Computed values

Ti7CrGa8 (I4/mmm, No. 139), double counting: fixed, bands: pbesol, kelvin: 600 by PBEsol+DMFT at 600 K with a fixed double counting, paramagnetic → DMFT spectral gap in the paramagnetic state 0.0 eV, long-time μ_loc (DMFT) 2.30 μB, instantaneous on-site magnetic moment m_inst (DMFT) 2.97 μB
Nd5Co7BH9 (P4/nmm, No. 129), double counting: fixed, bands: r2scan, kelvin: 600 by r2SCAN+DMFT at 600 K with a fixed double counting, paramagnetic (remark: 4f levels left out; 4f moments left out) → DMFT spectral gap in the paramagnetic state 0.0 eV, largest screened local moment along one axis from paramagnetic DMFT 0.99 μB, largest equal-time local moment along one axis in DMFT 1.65 μB
Nb3CrFe2C (Fd-3m, No. 227), double counting: fixed, bands: pbesol, kelvin: 600 by PBEsol+DMFT at 600 K with a fixed double counting, paramagnetic → DMFT spectral gap in the paramagnetic state 0.0 eV, DMFT mass enhancement 1.60, DMFT Sommerfeld coefficient C_el/T per formula unit 53.5 mJ/(mol K²), largest screened local moment along one axis from paramagnetic DMFT 0.72 μB, largest equal-time local moment along one axis in DMFT 2.15 μB
Hf4Fe4Ge3Si4 (I4/mmm), double counting: fixed, kelvin: 600 by PBEsol+DMFT at 600 K with a fixed double counting, paramagnetic → DMFT spectral gap in the paramagnetic state 0.0 eV, DMFT mass enhancement 1.70, DMFT Sommerfeld coefficient C_el/T per formula unit 64.7 mJ/(mol K²), largest screened local moment along one axis from paramagnetic DMFT 0.60 μB, largest equal-time local moment along one axis in DMFT 1.80 μB